DFT results

Crystal	Case	Theory	Remark	log10 uptake rate on Ru(0001) minus log10 uptake rate on HfO$_{2}$ at 150 °C	log10 uptake rate on Ru(0001) minus log10 uptake rate on HfO$_{2}$ at 250 °C	log10 uptake rate on Ru(0001) minus log10 uptake rate on HfO$_{2}$ at 350 °C
bare Ru(0001) vs. a-HfO$_{2}$ (6.7 OH/nm²)	initial uptake of tetrakis(tert-butoxo)hafnium after the inhibitor 3-hexyne (100 Pa; a full layer wherever it stays), precursor gas at 10 Pa	transition-state theory on optB88-vdW//r2SCAN+rVV10 (no better than guessing on published processes)	r2SCAN+rVV10 missed its lab check on sticking probabilities; first steps on ideal surfaces, not a film's selectivity; one patch of a glass that a learned potential made; this approach missed its lab check on selectivity; uptake on Ru(0001) is rough	-22.7	-20.2	-18.5